Q: What does DLPNO-CCSD(T)/CBS//B3LYP-D4 plus ωB97M-V/SMD solvation give for Si–C bond scission in Si(OSiH3)3-CH3, a molecular model of low-k organosilicate glass, via acidic hydrolysis with H3O⁺ in water (direct mechanism with no adduct intermediate, 3 additional explicit waters, etchant concentration 1 mol/L) (remark: this method missed its lab check; probably too high, as the hydronium must stay beside the bond)?
A: The Gibbs free energy of the reactant complex relative to the separated reactants at 25 °C is 45.2 kJ mol⁻¹, the Gibbs energy of the transition state relative to the separated reactants (Si-O forms, Si-C breaks and 3 H transfers, 25 °C) is 210.0 kJ/mol and the Gibbs free energy of the product complex relative to the separated reactants at 25 °C is -36.7 kJ mol⁻¹.

Q: What does DFT (r2SCAN) give for off-center O_Ni in Ni5Al3 (space group Cmmm, No. 65) (4e Wyckoff site of Ni, a shorter than b) (remark: not checked against measurements)?
A: The formation energy relative to the most stable O site in the extreme Ni-rich limit, where a native defect has zero formation energy is 0.35 eV, the formation energy relative to the most stable O site in the extreme Al-rich limit, where a native defect has zero formation energy is 0.35 eV and the formation energy above that of the most favorable O site, for chemical potentials at the middle of their allowed range is 0.35 eV.

Q: What does r²SCAN ΔSCF on r²SCAN+rVV10 geometries give for a C atom (bonded to 3 H and C; one of 2 alike) of intact adsorbed Mg(EtCp)2 on (101)-oriented α-cristobalite SiO2 with a single-silanol surface concentration of 4.9 × 10¹⁴ cm⁻² (adsorbed at an areal density of 0.61/nm²) (remark: its lab check passed, but had no case like this)?
A: The EB(C 1s) (adsorbate-free surface E_vac = 0, calibrated to one experimental line) is 289.50 eV.

Q: What does RPBE//rev-vdW-DF2 give for SiH3Cl* → SiH2Cl* + H* on Si-terminated CoSi2(111) with 16.1 Si/nm² preadsorbed (slab area 1.12 × 10⁻¹⁴ cm² per cell) (remark: DFT didn't follow the whole path; the reactant is unbound in this method, so this means little)?
A: The transition-state energy relative to the adsorbed reactant is 0.70 eV.

Task: estimate the scalar-relativistic MP2 result for an isolated pair of neutral C and W atoms (lowest electronic state found, relative to the separate atoms) (remark: not checked against measurements; lacks spin-orbit coupling, which matters here).
Answer: interaction potential at an internuclear distance of 0.8 Å 122.3 eV, interaction potential at an internuclear distance of 0.9 Å 69.19 eV, interaction potential at an internuclear distance of 1 Å 38.39 eV, interaction potential at an internuclear distance of 1.1 Å 19.89 eV, interaction potential at an internuclear distance of 1.2 Å 8.767 eV and interaction potential at an internuclear distance of 1.3 Å 1.841 eV

Q: What does transition-state theory on rev-vdW-DF2//r²SCAN+rVV10 give for the reaction Si2H6(g) → Si2H5* + H* (dissociative adsorption) at two neighbouring rebonded atoms at a step's foot (bare Ge and bare Ge) on otherwise hydrogen-terminated Si(001) 2x1 surface with rebonded SB-type steps (slab model with a 4.73 nm² lateral cell) (remark: r2SCAN+rVV10 missed its lab check on barriers)?
A: The log10 of the reaction rate per free site in s⁻¹ from the gas at 1 Torr and 600 °C is 4.2, the log10 of the reaction rate per free site in s⁻¹ from the gas at 1 Torr and 800 °C is 3.8, the log10 of the reaction rate per free site in s⁻¹ from the gas at 1 Torr and 1000 °C is 3.6, the log₁₀ of the first-order rate constant for reaction from the adsorbed state, in s⁻¹, at 400 °C is 11.0, the log₁₀ of the first-order rate constant for reaction from the adsorbed state, in s⁻¹, at 600 °C is 11.1 and the log₁₀ of the first-order rate constant for reaction from the adsorbed state, in s⁻¹, at 800 °C is 11.3.

Task: estimate the DD-RSH-CAM result for a Cu interstitial in B4C (space group Cm, No. 8).
Answer: minimum Cu–B interatomic distance in charge state +1 1.98 Å and minimum Cu–B interatomic distance in charge state -1 1.94 Å

Q: What does DFT (r2SCAN) give for an O atom (bonded to 1 In, 1 Ga and 1 Zn; to 1 In, 1 Ga and 2 Zn without the defect; 2.54 Å from the defect) at an O vacancy holding one H (charge +1; as H on metal; the missing O was bonded to 2 In and 1 Ga; nearest metals In at 2.0 Å, In at 2.2 Å, Ga at 2.9 Å, Ga at 3.1 Å and Zn at 3.2 Å) in low-density non-crystalline InGaZnO4 (mass density 5.53 g/cm³) (remark: such values missed their lab check; a learned potential made the glass)?
A: The electric quadrupole coupling constant C_Q of the O-17 nucleus is 4.98 MHz and the asymmetry parameter of the nuclear quadrupole interaction is 0.71.

Q: What does RPBE ΔSCF on r²SCAN+rVV10 geometries give for a C atom (in C2CoNO3; bonded to O and Co) of reacted Co(CO)3(NO) (split into C2CoNO3 (on Al and Ru) and CO (on Ru)) on bare, unpassivated (110) RuAl (adsorbed at an areal density of 1.00/nm²) (remark: its lab check passed, but had no case like this; other products may be lower)?
A: The C 1s core-level binding energy relative to EF (calibrated against one experimental peak) is 285.60 eV.

Q: What does DFT (r2SCAN) give for the Σ85 (11 7 0)[001] symmetric tilt grain boundary in bcc W (remark: not checked against measurements)?
A: The work of separation is 5.09 J/m².

Q: What does one-shot HSE06 on r²SCAN+rVV10 orbitals and geometries give for a free-standing (110) slab of tetragonal (P42/nmc) HfO2 with 6 cation layers (reference cell for hkl: 3.6 × 3.6 × 5.2 Å, adsorbate loading per face: 2 HF per 26 Å²) (remark: not checked against measurements; it may have no barrier to the lower form; the bare film was held to its symmetry; sensitive to the arrangement of H; only metastable)?
A: The change in ionization potential relative to the bare film (from the bulk VBM, averaged over both surfaces) is -0.82 eV.

Q: What does B2GP-PLYP-D3(BJ)//ωB97X-D3(BJ) give for the gas-phase dissociation GeMeF3 → GeMeF2 + F (remark: not checked against measurements)?
A: The BDE at 0 K is 5.53 eV.

Q: What does r²SCAN-D4//ωB97X-D3(BJ) give for the gas-phase ion-pair formation e⁻ + As(vinyl) → As⁻ + C2H3⁺ + e⁻ (remark: not checked against measurements)?
A: The thermodynamic energy threshold E_thr at 0 K is 10.76 eV.

Q: What does B3LYP-D4/C-PCM with no outer waters give for the aqueous [Zn(CH4N2O)(H2O)5]²⁺ ion (octahedral, singlet, ligand bound by 1 carbonyl O; ligand, in any protonation state: urea)?
A: The highest ν_harm is 3827 1/cm.

Task: estimate the DFT (PBEsol) result for O diffusion along the Σ9 (114)[1-10] symmetric tilt grain boundary in bcc Mo (remark: the same calculation in r2SCAN missed its lab check; the saddle lies below the minimum in this method, so it's no true barrier).
Answer: change in diffusion activation energy from bulk to boundary (direction of lowest activation energy) 0.92 eV and activation energy in the easiest direction minus the bulk value, plus the segregation energy -1.51 eV

Q: What does transition-state theory on r²SCAN+rVV10 give for the reaction Ru(tmm)(CO)3 → Ru(tmm)(CO)2* + CO* (Ru(tmm)(CO)3 = tricarbonyl(trimethylenemethane)ruthenium) at a full inhibitor layer of ethanol (bound by EtOH → C2H5O* + ½ H2; 6.7 per nm²), less one molecule per cell, on pristine (100) surface of TiN (surface cell area 1.78 nm², p = 10 Pa) (remark: not checked against measurements; the product can fall back, so it assumes a further step that takes 1 s; with estimated vibrations)?
A: The lg(r_net / s⁻¹) per site, competing pathways excluded, T = 150 °C is -23.0, the lg(r_net / s⁻¹) per site, competing pathways excluded, T = 250 °C is -21.2 and the lg(r_net / s⁻¹) per site, competing pathways excluded, T = 350 °C is -20.0.

Q: What does r²SCAN+rVV10 give for a freestanding (011)-oriented Hf0.5Zr0.5O2 thin film 8 cation layers thick, cut from the ferroelectric orthorhombic Pca2_1 phase (polar axis c, Hf and Zr in alternate planes, with 1 × (3 O replaced by 2 N) on each face per 37 Å² cell) (remark: not checked against measurements)?
A: The mean d(M–O_2c) at the P⁻ surface is 2.04 Å, the average partial charge (Bader) of O with cation coordination number 2 at the negative polar surface is -1.33 e, the mean d(M–O_3c) at the P⁻ surface is 2.12 Å and the average partial charge (Bader) of O with cation coordination number 3 at the negative polar surface is -1.32 e.

Q: What does a collision-limit estimate on ωB97M(2)//PBE0-D3(BJ) give for the gas-phase reaction Ga(MeCp) → Ga + MeCp (remark: not checked against measurements)?
A: The upper bound on log10(k∞/s⁻¹) at 200 °C is -21.9, the upper bound on log10(k∞/s⁻¹) at 300 °C is -15.1 and the upper bound on log10(k∞/s⁻¹) at 400 °C is -10.4.

Q: What does harmonic transition-state theory on r²SCAN+rVV10//rev-vdW-DF2 give for CH3C(CH2)CH3* → CH3C(CH)CH3* + H* on the Si-terminated (10-11) surface of hexagonal MoSi2 (remark: the same calculation in rev-vdW-DF2 missed its lab check on barriers)?
A: The log10 kf(200 °C) in s⁻¹ is 5.9, the log10 kf(300 °C) in s⁻¹ is 7.1, the log10 kf(400 °C) in s⁻¹ is 7.9, the log10 kb (s⁻¹ per site, unit coverages) at 300 °C is 7.2 and the log₁₀ of the surface reaction probability per collision from the gas phase at 300 °C is 0.0.

Task: estimate the HSE06 ΔSCF on r²SCAN geometries result for a Ge-on-Y substitution in cubic Y2O3 (charge -1, on the Y site with 6 O at 2.28 Å, atom: O with 1 Ge at 2.01 Å and 3 Y at 2.26 to 2.33 Å, 2.0 Å from the defect) (remark: such values missed their lab check).
Answer: EB(O 1s) − EB(O 1s, perfect crystal) 0.09 eV

Task: estimate the ωB97M-V//ωB97X-D3(BJ) result for the RhF(OH)⁻ + F dissociation channel of isolated RhF2(OH)⁻ (remark: not checked against measurements).
Answer: fragmentation energy at 0 K 3.87 eV

Task: estimate the B3LYP-D4/C-PCM result for the third transition state in the aqueous oxidation of the Ge-Si bond of Ge(SiH3)(OH)2-SiH3 (a cluster model of SiGe) by H2O2 (2 further explicit waters, etchant at 1 mol/L, multistep oxidation; at this point: Ge-O forms, Ge-Si breaks, O-O breaks and 3 H transfers).
Answer: Ge–Si distance to the leaving group 2.777 Å, magnitude of the imaginary vibrational frequency 291 1/cm, d(Ge–O) of the forming bond 2.558 Å and forming bond–leaving group bond angle 37 deg

Q: What does r²SCAN+rVV10 give for the reaction Si-CH3 + HF → Si-F + CH4 of one molecule with one Si-CH3 bond in hydrogenated amorphous silicon carbide (SiC:H) with 42% H (modelled as Si40C44H60) (at one 1.88 Å bond picked as typical, with the attacked Si bonded to 1 H and 3 C, and the leaving C to 3 H and 1 Si at angles of 109°, 111° and 115° to the bond, in the product) (remark: the glass is a bond-switching model)?
A: The partial charge of the attacked silicon from Bader analysis is 2.88 e and the net Bader charge on the reacting molecule's F is -0.87 e.

Q: What does hybrid DFT (HSE06) give for substitutional C on the Si site with added H near the SiO2/4H-SiC{0001} interface (0.8 Å inside 4H-SiC from interface 1, SiO2/4H-SiC on the (0001) Si face) (remark: one site in one model; the passivant doesn't stay bonded at the defect; not checked against measurements)?
A: The binding energy (positive if bound) relative to interstitial H 7.0 Å into the 4H-SiC (Fermi level at mid-gap of 4H-SiC) is 2.37 eV.

Task: estimate the harmonic transition-state theory on rev-vdW-DF2 result for the surface reaction Al(CH3)2(ads) + RhCl(CO)2(ads) → Al(CH3)2Cl(ads) + Rh(CO)2(ads) on Al/Rh-terminated RhAl(110) (remark: this method missed its lab check on barriers).
Answer: log10 of the forward rate coefficient in s⁻¹ per surface site at 200 °C, for unit coverages of the reactants 11.5, log10 of the forward rate coefficient in s⁻¹ per surface site at 300 °C, for unit coverages of the reactants 12.0, log10 of the forward rate coefficient in s⁻¹ per surface site at 400 °C, for unit coverages of the reactants 12.4 and log10 kb (s⁻¹ per site, unit coverages) at 300 °C 5.2

Task: estimate the r²SCAN-D4//PBE0-D3(BJ) result for the gas-phase reaction SiH3OCH(CH2N(CH3)2)(CH3) → CH3N(CH2)CH3 + SiH3OCHCH3 (remark: not checked against measurements).
Answer: reaction enthalpy at 298 K 297.2 kJ mol⁻¹

Task: estimate the RPBE result for an In dangling bond (back-bonded to two As and one O) near the HfO2/In-terminated InAs(001) interface (0.3 Å into the InAs from interface 1, the upper cation-terminated (001) face of InAs against HfO2, total charge 0, reaction: In-H → bare In + H in a nearby bond) (remark: one path at one site in one model; the bonds that change differ from those named; not checked against measurements).
Answer: activation energy of the forward reaction 1.13 eV, back-reaction barrier, Eb,rev 0.23 eV and energy change of the reaction (products minus reactants) 0.91 eV

Q: What does ωB97X-D3(BJ) give for the reactant complex of the gas-phase oxidative addition RhCl(CO) + Si2H6 → Rh(SiH3)2Cl(CO) (triplet)?
A: The S − S(separated reactants) at 298 K and 1 bar is -144.6 J/(mol K), the rhodium–hydrogen interatomic distance for the additional bond joining the reactants is 1.92 Å, the Mayer bond order of the extra rhodium–hydrogen bond connecting the two reactant fragments is 0.27, the net Hirshfeld charge on the first reactant moiety is -0.06 e and the α minus β electron population on the first reactant's atoms is 1.76.

Task: estimate the r²SCAN+rVV10//rev-vdW-DF2 result for solid Zn(C10H20N3S2)2 (C10H20N3S2 has SMILES CCN(CC)C(=S)N=C([S-])N(CC)CC) (crystalline molecular solid, P21/c symmetry, primitive-cell Z = 4) (remark: the same calculation in rev-vdW-DF2 missed its lab check on differences between like compounds).
Answer: static sublimation energy without vibrational contributions 208.1 kJ mol⁻¹ and enthalpy of sublimation at 298 K, estimated as the static sublimation energy minus 2RT 203.1 kJ mol⁻¹

Q: What does DFT (r2SCAN) give for Si (space group Fd-3m, No. 227) (under uniaxial tension along [111], all other stress components relaxed)?
A: The bond length d of the most stretched Si–Si pair at a tensile strain of 12.5% is 2.601 Å, the bond length d of the most stretched Si–Si pair at a tensile strain of 15% is 2.669 Å, the bond length d of the most stretched Si–Si pair at a tensile strain of 17.5% is 2.744 Å, the bond length d of the most stretched Si–Si pair at a tensile strain of 20% is 2.823 Å and the bond length d of the most stretched Si–Si pair at a tensile strain of 22.5% is 2.914 Å.

Q: What does DFT (r2SCAN) give for a free-standing (100) nanofilm (thickness 1.1 nm) of CoSi (space group P213, No. 198) (20 atomic layers thick, both Co/Si surface layers 0.87 Å above the subsurface Co/Si layer as cut) (remark: magnetic here, unlike the bulk, perhaps spuriously)?
A: The optimized spacing between atomic layers 1 and 2 counted from the top surface (negative since the layers have crossed) is -0.022 Å, the relaxed interlayer distance between layers 2 and 3 from the top is 0.614 Å and the relaxed interlayer distance between layers 3 and 4 from the top is 0.258 Å.

Q: What does r²SCAN with HSE06 band edges give for a Ru-on-Al substitution in α-Al2O3 (dopant-favourable growth limit, (Δμ_Ru, Δμ_Al) = (0, -5.57) eV with respect to the elements) (remark: not checked against measurements)?
A: The midgap formation energy is 1.51 eV.